Calculated properties

SnGe (I-4m2) (+3.6% uniaxial strain along [110]) was studied in DFT-PBE, where its cell parameter a equals 5.613 angstrom, its lattice constant c equals 3.066 angstrom, its ρ_calc equals 6.584 g/cm³, its mean nearest-neighbour distance equals 2.909 angstrom, its shortest bond length from Sn to its first coordination sphere equals 2.909 angstrom and its distance from tin to the furthest atom in its first coordination sphere equals 3.066 angstrom.
La2Ni8AlGa (P-6m2) was studied in DFT-PBEsol, where its cell parameter a equals 5.115 angstrom, its lattice constant c equals 7.653 angstrom, its ρ_calc equals 8.085 g/cm³ and its mean nearest-neighbour distance equals 2.498 angstrom.
In the lab, unstrained SiO2 (cristobalite, P41212) shows a density of 2.26 g/cm³ (X-ray density, phase in fly ash sintered at 1200 C, X-ray diffraction). In the lab, unstrained SiO2 (α-cristobalite, P41212) shows a = 4.969, c = 6.925 Å. α-cristobalite silicon(IV) oxide (#92) (+3.6% (001) biaxial strain) was studied in DFT-PBEsol, where its cell parameter a equals 5.229 angstrom, its lattice constant c equals 7.136 angstrom, its ρ_calc equals 2.046 g/cm³, its mean nearest-neighbour distance equals 1.618 angstrom, its shortest bond length from Si to its first coordination sphere equals 1.618 angstrom and its distance from silicon to the furthest atom in its first coordination sphere equals 1.619 angstrom.
Within DFT-PBE, NbW6 (#12) is found to have a cell parameter a of 18.41 angstrom, a unit-cell parameter b of 4.522 angstrom, a lattice constant c of 2.767 angstrom, a ρ_calc of 17.33 g/cm³, a mean nearest-neighbour distance of 2.748 angstrom and a ∠(a, c) of the conventional cell of 95.77 °.
ordered Ge0.25Si0.75 (#160) (-1.2% (0001) biaxial strain) was studied in DFT-PBEsol, where its cell parameter a equals 3.841 angstrom, its lattice constant c equals 19.14 angstrom, its ρ_calc equals 3.195 g/cm³, its mean nearest-neighbour distance equals 2.356 angstrom, its shortest bond length from Si to its first coordination sphere equals 2.350 angstrom and its distance from silicon to the furthest atom in its first coordination sphere equals 2.406 angstrom.
Within PBE+D3(BJ), HfTaS2Se2 (Pm) (+1.5% biaxial strain in the (100) plane) is found to have a cell parameter a of 5.897 angstrom, a unit-cell parameter b of 3.553 angstrom, a lattice constant c of 6.181 angstrom, a ρ_calc of 7.456 g/cm³, a mean nearest-neighbour distance of 2.535 angstrom and a shortest bond length from Se to its first coordination sphere of 2.602 angstrom.
TiVCu2 (#25) was studied in DFT-PBE, where its cell parameter a equals 2.611 angstrom, its unit-cell parameter b equals 4.543 angstrom, its lattice constant c equals 4.547 angstrom, its ρ_calc equals 6.956 g/cm³ and its mean nearest-neighbour distance equals 2.595 angstrom.
Within DFT-PBEsol, VMoN2 (P-6m2) is found to have a cell parameter a of 2.779 angstrom, a lattice constant c of 10.90 angstrom, a ρ_calc of 7.968 g/cm³, a mean nearest-neighbour distance of 2.087 angstrom, a shortest bond length from N to its first coordination sphere of 2.047 angstrom and a distance from nitrogen to the furthest atom in its first coordination sphere of 2.161 angstrom.
TaMoS2Se2 (P-6m2) (+1.5% biaxial strain in the (0001) plane) was studied in PBE+D3(BJ), where its cell parameter a equals 3.334 angstrom, its lattice constant c equals 12.29 angstrom, its ρ_calc equals 7.001 g/cm³, its mean nearest-neighbour distance equals 2.512 angstrom, its shortest bond length from Mo to its first coordination sphere equals 2.446 angstrom and its distance from molybdenum to the furthest atom in its first coordination sphere equals 2.446 angstrom.
ordered CuIn0.5Al0.5O2 (#187) (-1% [0001] uniaxial strain) was studied in DFT-PBEsol, where its cell parameter a equals 3.081 angstrom, its lattice constant c equals 22.84 angstrom, its ρ_calc equals 5.886 g/cm³, its mean nearest-neighbour distance equals 1.884 angstrom, its shortest bond length from Cu to its first coordination sphere equals 1.823 angstrom and its distance from copper to the furthest atom in its first coordination sphere equals 1.831 angstrom.
Within DFT-PBEsol, ordered Sn0.1Si0.4Ge0.5 (#160) (+1% (0001) biaxial strain) is found to have a cell parameter a of 4.030 angstrom, a lattice constant c of 48.87 angstrom, a ρ_calc of 4.306 g/cm³, a mean nearest-neighbour distance of 2.419 angstrom, a shortest bond length from Si to its first coordination sphere of 2.381 angstrom and a distance from silicon to the furthest atom in its first coordination sphere of 2.447 angstrom.
ordered Ge0.5Si2.5N4 (#82) (+1.5% (001) biaxial strain) was studied in DFT-PBE, where its cell parameter a equals 6.634 angstrom, its lattice constant c equals 6.482 angstrom, its ρ_calc equals 3.785 g/cm³, its mean nearest-neighbour distance equals 1.767 angstrom, its shortest bond length from N to its first coordination sphere equals 1.750 angstrom and its distance from nitrogen to the furthest atom in its first coordination sphere equals 1.855 angstrom.